{"formula": "Si–O bond scission in Si(OSiH3)(OH)2-OSiH3, a molecular model of SiO2, via acidic hydrolysis with H3O⁺ in water", "case": "A-type (associative) path, +1 explicit H2O, 1 M etchant", "xc": "DLPNO-CCSD(T)/CBS//B3LYP-D4 plus ωB97M-V/SMD solvation", "remark": "this method missed its lab check; in ωB97M-V/SMD it lies below a neighboring minimum, so is no barrier from that side; with so few waters the separated reactants lie too high, so the etchant seems too reactive", "Gibbs energy of the first transition state relative to the separated reactants (Si-O forms and H transfer, 25 °C) [kJ/mol]": 80.0}
{"formula": "near-interface O vacancy in the nitrided SiO2/4H-SiC system on the polar (0001) and (000-1) faces", "case": "depth 2.0 Å in a-SiO2 from interface 1, Si-face 4H-SiC(0001)/nitrided SiO2, site bound to 2 Si", "xc": "DFT (r2SCAN)", "remark": "one site in one model; shallow levels aren't counted; the carrier is trapped on other atoms nearby; its rebonding leaves an atom further out short of a bond", "stable charge with the Fermi level at the CBM of 4H-SiC [e]": 0.00}
{"formula": "wurtzite ZnO", "sg": "P63mc", "case": "Cu on Zn's site next to Ga on Zn's site, charge 0, atom: O with 1 Ga at 1.88 Å and 3 Zn at 2.01 to 2.03 Å, 1.9 Å from the defect", "xc": "HSE06 ΔSCF on r²SCAN geometries", "remark": "such values missed their lab check", "core-level O 1s binding-energy shift (relative to the perfect crystal) [eV]": 0.66}
{"formula": "adsorbate-free hexagonal La2O3(0001)", "case": "intact adsorbed RuO4, 0.83 nm⁻² coverage", "xc": "r²SCAN on r²SCAN+rVV10 geometries", "shift of the vacuum level by the adsorbate (relative to the adsorbate-free surface) [eV]": 0.72}